Calculated properties

compound, symmetry, theory, result
BaGa2HfCl8, P2/m, r2SCAN+rVV10, volume 29.1 Å³/atom
NaCr2Cl6, C2/m, r2SCAN+U shifted to the HSE06 gap, computed onset above band gap 0.14 eV; onset of direct absorption at 10 per μm 0.57 eV; direct absorption at 589 nm 0.00 per μm; efficiency of an ideal solar cell 0.5 μm thick by direct absorption 3.7 %